Computed values

With r2SCAN + T-matrix and Boltzmann transport, we obtain for Au substituting for C in 3C-SiC [F-43m] (charge state +2, 1 unpaired electron, free-carrier scattering neglected, defect concentration 1 × 10²⁰ cm⁻³) (remark: this method missed its lab check on dopants that give free carriers; the defect's scattering is probably a little low; leaves out scattering by the defect's spin or reorientation; rough, as its electronic state depends on the k-points; its structure depends on the supercell's size) an avg. phonon-defect relaxation rate 1/τ_def (f = 2 THz) of 19 ns⁻¹, an avg. phonon-defect relaxation rate 1/τ_def (f = 3 THz) of 130 ns⁻¹, an avg. phonon-defect relaxation rate 1/τ_def (f = 4 THz) of 28 ns⁻¹, an avg. phonon-defect relaxation rate 1/τ_def (f = 6 THz) of 53 ns⁻¹, an avg. phonon-defect relaxation rate 1/τ_def (f = 8 THz) of 150 ns⁻¹ and an avg. phonon-defect relaxation rate 1/τ_def (f = 12 THz) of 130 ns⁻¹.
Calculations on Sr substituting for Ga in beta-Ga2O3 (octahedral Ga position, defect charge -1, N_defect = 1 x 10^20 cm^-3, carrier scattering of phonons omitted) with HSE06 (partly with r2SCAN force constants) + T-matrix and Boltzmann transport (remark: the same calculation in r2SCAN missed its lab check on dopants that give free carriers; the defect's scattering is probably a little low; the longest shear waves are probably too slow) yield an avg. phonon-defect relaxation rate 1/τ_def (f = 1 THz) of 0.58 ns⁻¹.
Calculations on an interstitial Pt atom in zinc-blende InP [F-43m] (N_defect = 1E+20 cm-3, zero defect charge) with r2SCAN + T-matrix and Boltzmann transport (remark: this method missed its lab check; rough, as an atom is too loosely held to be harmonic) yield an avg. phonon-defect relaxation rate 1/τ_def (f = 0.5 THz) of 13 ns⁻¹, an avg. phonon-defect relaxation rate 1/τ_def (f = 1 THz) of 37 ns⁻¹, an avg. phonon-defect relaxation rate 1/τ_def (f = 1.5 THz) of 100 ns⁻¹, an avg. phonon-defect relaxation rate 1/τ_def (f = 2 THz) of 79 ns⁻¹ and an avg. phonon-defect relaxation rate 1/τ_def (f = 3 THz) of 74 ns⁻¹.
Calculations on a substitutional S dopant in diamond cubic Si [Fd-3m] (N_defect = 1E+20 cm-3, zero defect charge) with HSE06 (partly with r2SCAN force constants) + T-matrix and Boltzmann transport (remark: the same calculation in r2SCAN missed its lab check; rough, as its electronic state depends on the k-points; the force constants are rough) yield an avg. phonon-defect relaxation rate 1/τ_def (f = 1 THz) of 1.3 ns⁻¹, an avg. phonon-defect relaxation rate 1/τ_def (f = 1.5 THz) of 9.7 ns⁻¹, an avg. phonon-defect relaxation rate 1/τ_def (f = 2 THz) of 60 ns⁻¹, an avg. phonon-defect relaxation rate 1/τ_def (f = 3 THz) of 260 ns⁻¹, an avg. phonon-defect relaxation rate 1/τ_def (f = 4 THz) of 130 ns⁻¹ and an avg. phonon-defect relaxation rate 1/τ_def (f = 6 THz) of 130 ns⁻¹.